Computed values

Within HSE06, Ta4Li2O11 (R-3c) is found to have a high-frequency relative permittivity of 4.34, a min ω_opt(Γ) of 62 cm-1 and a maximum zone-center phonon frequency with LO-TO splitting of 928 cm-1.